| compound | symmetry | case | functional | remark | result |
|---|---|---|---|---|---|
| S9 Se1 Sn5 | Cm | ultrathin sheet, 1 layer | PBE+D3(BJ) | doubtful | ionisation energy 6.37 eV |
| CoFe | Cmmm | (100) surface, 8.3 Å film | WC | doubtful: it includes the strain energy of another functional's geometry | surface energy γ 3.52 J m-2 |
| SrScSi4 | I-4m2 | - | PBEsol | - | volume 19.7 Å³ per atom |
| Ag1 In1 | P-6m2 | (11-20)-oriented surface, 6.4 Å film | PBEsol | - | surface energy γ 0.61 J m-2 |